Compound	Space group	System	Method	Remark	Result
N2 Sc1 Y1	Pmmm, no. 47	neutral vacant Y site (VY) (site 1 of 2), simulation box of 24 atoms	HSE06	doubtful: the moment doesn't fit the electron count, so bands are partly filled on this k-mesh	calculated widest band gap in the vicinity of the Fermi level 0.622 eV; calculated HOMO-LUMO energy gap ΔE<sub>HL</sub> 0.000 eV; net μ<sub>spin</sub> per cell 2.5 μ_B; max. atomic spin moment m<sub>s</sub> 0.309 μ_B
Ba3Lu2O5Te	P4/mmm	-	MACE-MPA-0 (machine-learned potential)	-	average volume per atom 21 Å³ per atom
RhNi3	P63/mmc	-	PBEsol+SOC	-	near-Fermi-level density of states (DOS, window half-width ≈ 0.2 eV) 1.642 states/eV per atom; max. atomic spin moment m<sub>s</sub> 0.802 μ_B; max. abs. orbital moment on a single atom 0.049 μ_B
Pt3 Se4 Te2	-	vanadium-on-Pt substitution (next to 3 Se and 3 Te) in a sheet, 1 out of 9	HISS	-	net μ<sub>spin</sub> per cell 1 μ_B; max. atomic spin moment m<sub>s</sub> 1.982 μ_B